First-principles data

Formula; Symmetry; Case; Functional; Result; experiment
ordered Ba0.5Sr0.5ZrO3; Pmm2; +2.4% strain applied along the [001] axis; DFT-LDA; "lattice constant a 4.100 Å; lattice constant b 8.193 Å; lattice parameter c 4.245 Å; theoretical density 5.863 g/cm^3; average nearest-neighbor distance 2.178 Å; shortest Zr nearest-neighbour distance 2.025 Å"; -
As4 B2 Ga3 Sb1; R3m; (0001) plane strained biaxially by -1%; DFT (PBE); "lattice constant a 3.832 Å; lattice parameter c 48.30 Å; theoretical density 5.289 g/cm^3; average nearest-neighbor distance 2.283 Å; shortest B nearest-neighbour distance 2.084 Å; maximum distance from B to its first-shell neighbors 2.300 Å"; -
B4 Ni1 Y1; I4/mmm; -; DFT (PBE); "lattice constant a 7.530 Å; lattice parameter c 8.517 Å"; a = 7.535, c = 8.526 Å (298 K)
ordered W0.8Mo0.2C; Cm; P = 5 GPa; r2SCAN meta-GGA; "lattice constant a 7.567 Å; lattice constant b 2.903 Å; lattice parameter c 9.858 Å; theoretical density 14.35 g/cm^3; average nearest-neighbor distance 2.190 Å; shortest C nearest-neighbour distance 2.186 Å"; -
Mo1 S1 Se3 Te2 W2; -; 2D sheet; DFT (PBE); "lattice constant a 3.374 Å; lattice constant b 17.43 Å; average nearest-neighbor distance 2.544 Å; z_max − z_min of the atomic positions 3.893 Å; shortest Se nearest-neighbour distance 2.538 Å; maximum distance from Se to its first-shell neighbors 2.560 Å"; -
SnZnS2; R-3m; +2% uniaxial strain along [0001]; rev-vdW-DF2; "lattice constant a 3.840 Å; lattice parameter c 47.62 Å; theoretical density 4.066 g/cm^3; average nearest-neighbor distance 2.466 Å; shortest Zn nearest-neighbour distance 2.298 Å; maximum distance from Zn to its first-shell neighbors 2.298 Å"; -
ordered Hf0.4Zr0.2Ti0.4N; Imm2; (100) plane strained biaxially by +0.8%; r2SCAN meta-GGA; "lattice constant a 3.123 Å; lattice constant b 4.475 Å; lattice parameter c 15.81 Å; theoretical density 9.230 g/cm^3; average nearest-neighbor distance 2.203 Å; shortest Ti nearest-neighbour distance 2.186 Å"; -
In1 Na5 S2 Se2; P2_1; -0.5% strain applied along the [001] axis; DFT (PBEsol); "lattice constant a 6.822 Å; lattice constant b 9.125 Å; lattice parameter c 7.858 Å; theoretical density 3.068 g/cm^3; average nearest-neighbor distance 2.659 Å; shortest Na nearest-neighbour distance 2.708 Å"; -
pyrochlore Y2Hf2O7; Fd-3m; -; DFT (PBE); "lattice constant a 10.50 Å; theoretical density 7.418 g/cm^3; average nearest-neighbor distance 2.128 Å; shortest Y nearest-neighbour distance 2.274 Å; maximum distance from Y to its first-shell neighbors 2.520 Å"; -
In1 Te4 V1; P2/m; (001) plane strained biaxially by +0.75%; PBE+D3(BJ); "lattice constant a 6.072 Å; lattice constant b 3.684 Å; lattice parameter c 7.388 Å; theoretical density 6.838 g/cm^3; average nearest-neighbor distance 2.724 Å; shortest Te nearest-neighbour distance 2.658 Å"; -
ordered Sn0.5Si0.5C; P3m1; P3m1 configuration, 25% heteroatomic pairs; DFT (PBE); "lattice constant a 3.347 Å; lattice parameter c 11.04 Å; theoretical density 5.300 g/cm^3; average nearest-neighbor distance 1.985 Å"; -
Mg1 W1; Cmmm; (001) plane strained biaxially by +0.75%; DFT (PBEsol); "lattice constant a 3.369 Å; lattice constant b 4.265 Å; lattice parameter c 4.684 Å; theoretical density 10.27 g/cm^3; average nearest-neighbor distance 2.717 Å; shortest Mg nearest-neighbour distance 2.717 Å"; -
ordered MgSnS0.5Te1.5; Pmmm; -; DFT (PBEsol); "lattice constant a 4.187 Å; lattice constant b 6.079 Å; lattice parameter c 8.404 Å; theoretical density 5.441 g/cm^3; average nearest-neighbor distance 2.918 Å; shortest S nearest-neighbour distance 2.834 Å"; -
HfTiO4; P-4m2; -; DFT (PBEsol); "lattice constant a 3.477 Å; lattice parameter c 5.118 Å; theoretical density 7.792 g/cm^3; average nearest-neighbor distance 1.987 Å"; HfTiO4 (Pbcn): density = 7.21 g/cm³
PbGePBr; Pmn21; -; rev-vdW-DF2; "lattice constant a 3.870 Å; lattice constant b 11.46 Å; lattice parameter c 4.619 Å; theoretical density 6.335 g/cm^3; average nearest-neighbor distance 2.655 Å; shortest P nearest-neighbour distance 2.390 Å"; -
HfNb3N4; Imm2; +3% biaxial strain in the (100) plane; r2SCAN meta-GGA; "lattice constant a 2.953 Å; lattice constant b 11.43 Å; lattice parameter c 5.368 Å; theoretical density 9.410 g/cm^3; average nearest-neighbor distance 2.232 Å; shortest Hf nearest-neighbour distance 2.264 Å"; -